r2SCAN run on rhombohedral Cu2Cd3P10 (space group R3m) finished: bulk modulus = 72 GPa
r²SCAN+D4 run on orthorhombic C2H6Se2 (space group Fdd2) finished: bulk modulus = 8 GPa
r²SCAN+rVV10 run on trigonal CrTeCl (space group P3m1) finished: bulk modulus = 27 GPa
r2SCAN run on orthorhombic Mn2Pd5Zn (space group Pbam) finished: bulk modulus = 156 GPa
r²SCAN+rVV10 run on orthorhombic Hg2CdSe2S (space group Cmc21) finished: bulk modulus = 56 GPa
r2SCAN run on monoclinic Pd6CuTe (space group C2/m) finished: bulk modulus = 160 GPa
r2SCAN run on Cu2InAlSe3S (space group P1) finished: bulk modulus = 69 GPa
r2SCAN run on rhombohedral Cs2NaAl3F12 (space group R-3m) finished: bulk modulus = 55 GPa
r²SCAN+U run on monoclinic manganese(II) phosphate (Mn3(PO4)2) (space group P21/c) finished: bulk modulus = 90 GPa
r2SCAN run on orthorhombic FeGaAl (space group Pmmm) finished: bulk modulus = 110 GPa
LDA run on hexagonal Ti3RhC2 (space group P63/mmc) finished: bulk modulus = 239 GPa
r2SCAN run on hexagonal Mg3Pd (space group P63/mmc) finished: bulk modulus = 64 GPa